DFT results

1. BaAu4Bi2 intermetallic [R-3m, rhombohedral], +2% biaxial (0001) strain at constant perpendicular cell length: PBE density of states within about 0.2 eV of the Fermi energy 0.356 states/eV per atom, elastic strain energy 6.434 meV atom⁻¹, mean in-plane stress σ∥ (positive = tensile) 1.649 GPa
2. sodium lithium sulfide (Na5LiS6) [Amm2, orthorhombic], (001) in-plane biaxial strain of -1.5%: LDA electron effective mass m* 0.34 m₀